compound & space group & system & functional & remark & result \\
\hline
FeB-type YNi & Pnma & - & PBE & - & density of states within about 0.2 eV of the Fermi level 0.740 states/eV per atom \\
NiFeB$_2$ (100) surface & Pmn2$_1$, No. 31 & 9.2 Å film & LDA & doubtful & density of states within about 0.2 eV of the Fermi level 0.483 states/eV per atom \\
indium & - & (001) slab, about 12 Å thick & PBE & doubtful & density of states within about 0.2 eV of the Fermi level 0.482 states/eV per atom \\
Si$_3$CGe$_2$ & Imm2, No. 44 & - & PBEsol & - & density of states within about 0.2 eV of the Fermi level 0.086 states/eV per atom \\
Sn$_8$AuPd & C222, No. 21 & - & RPBE & doubtful & density of states within about 0.2 eV of the Fermi level 0.437 states/eV per atom \\
Ta2NbGe6 & C222 & (001) surface, 6.8 Å film & PBE & - & density of states within about 0.2 eV of the Fermi level 0.953 states/eV per atom \\
molybdenum tetraphosphide & C2/c, No. 15 & - & PBE & - & density of states within about 0.2 eV of the Fermi level 0.083 states/eV per atom \\
AgW$_2$ (11$\bar{2}$0) surface & P$\bar{3}$m1, No. 164 & 6.9 Å film & LDA & - & density of states within about 0.2 eV of the Fermi level 0.937 states/eV per atom \\
NiHfSi$_2$ (100) surface & Pmn2$_1$, No. 31 & 7.7 Å film & PBEsol & - & density of states within about 0.2 eV of the Fermi level 0.404 states/eV per atom \\
TiNiGeV (100) surface & Pmn2$_1$, No. 31 & 4.2 Å film & optB88-vdW & - & density of states within about 0.2 eV of the Fermi level 1.234 states/eV per atom \\
Si$_9$C (100) surface & Imm2, No. 44 & 5.5 Å film & PBEsol & - & density of states within about 0.2 eV of the Fermi level 0.238 states/eV per atom \\
AuAgSSe & R3m, No. 160 & - & PW91 & - & density of states within about 0.2 eV of the Fermi level 0.779 states/eV per atom; mean Fermi velocity 4.843 10⁵ m/s \\
L12 Ag$_3$Au (111) surface & - & 7.2 Å film & PBE & doubtful & density of states within about 0.2 eV of the Fermi level 0.496 states/eV per atom \\
NiAl & - & (110) film, about 8 Å thick, with Fe for the outermost Al & PBEsol & - & density of states within about 0.2 eV of the Fermi level 0.909 states/eV per atom; spin polarisation near the Fermi level -45.40 %; largest spin moment on one atom 2.993 μB \\
WVN$_2$ (100) surface & Imm2, No. 44 & 7.0 Å film & PBEsol & - & density of states within about 0.2 eV of the Fermi level 0.522 states/eV per atom \\
FeRu & - & (110) slab, about 8 Å thick & PBE & - & density of states within about 0.2 eV of the Fermi level 1.504 states/eV per atom; spin polarisation near the Fermi level -4.46 %; largest spin moment on one atom 2.812 μB \\
W$_2$GeSi$_3$ & - & (010) slab, about 12 Å thick ({110} on the underlying tetragonal axes), with Pd for the outermost Ge & PBEsol & - & density of states within about 0.2 eV of the Fermi level 0.478 states/eV per atom \\
PdSn & - & (010) film, about 8 Å thick, with Ag for the outermost Pd & PBE & - & density of states within about 0.2 eV of the Fermi level 0.426 states/eV per atom \\
ZrHfN$_2$ (110) surface & P4/mmm, No. 123 & 4.6 Å film & LDA (VWN) & - & density of states within about 0.2 eV of the Fermi level 0.511 states/eV per atom \\
PtTe & R$\bar{3}$m, No. 166 & 2D sheet, 3 layers & r2SCAN & - & density of states within about 0.2 eV of the Fermi level 0.453 states/eV per atom \\
PtCu4 & - & (001) film, about 13 Å thick ({110} on the underlying cubic axes), with Ag for the outermost Cu & PBE & - & density of states within about 0.2 eV of the Fermi level 0.414 states/eV per atom \\
NbZrCN & R3m, No. 160 & - & r2SCAN & - & density of states within about 0.2 eV of the Fermi level 0.315 states/eV per atom; mean Fermi velocity 6.949 10⁵ m/s \\
MoW$_2$Ta & Cmm2, No. 35 & - & r2SCAN & - & density of states within about 0.2 eV of the Fermi level 0.362 states/eV per atom; mean Fermi velocity 7.625 10⁵ m/s \\
NbSTe & R3m & sheet, 3 layers & vdW-DF-C09 & - & density of states within about 0.2 eV of the Fermi level 0.849 states/eV per atom \\
PbSi$_2$Ge$_3$ & Imm2, No. 44 & - & AM05 & - & density of states within about 0.2 eV of the Fermi level 0.051 states/eV per atom \\
Zn$_3$Li (0001) surface & P6$_3$/mmc, No. 194 & 8.7 Å film & PBE & - & density of states within about 0.2 eV of the Fermi level 0.319 states/eV per atom \\
Co$_3$La$_2$ (110) surface & Cmce, No. 64 & 4.3 Å film & PBEsol & - & density of states within about 0.2 eV of the Fermi level 0.878 states/eV per atom; spin polarisation near the Fermi level 7.22 %; largest spin moment on one atom 1.577 μB \\
CoNiAl2 & P21 & - & vdW-DF2 & - & density of states within about 0.2 eV of the Fermi level 0.746 states/eV per atom \\
W$_2$Ta & Fmmm, No. 69 & - & r2SCAN & - & density of states within about 0.2 eV of the Fermi level 0.428 states/eV per atom; mean Fermi velocity 7.901 10⁵ m/s \\
SnTiSe (11$\bar{2}$0) surface & P3m1, No. 156 & 8.4 Å film & LDA & - & density of states within about 0.2 eV of the Fermi level 0.869 states/eV per atom \\
orthorhombic tungsten diphosphide (010) surface & - & 16.7 Å film & BLYP & - & density of states within about 0.2 eV of the Fermi level 0.324 states/eV per atom \\
L10 NiPt & P4/mmm & (110) surface, 17.1 Å film & vdW-DF-cx & - & density of states within about 0.2 eV of the Fermi level 1.627 states/eV per atom; spin polarisation near the Fermi level -45.79 %; largest spin moment on one atom 0.769 μB \\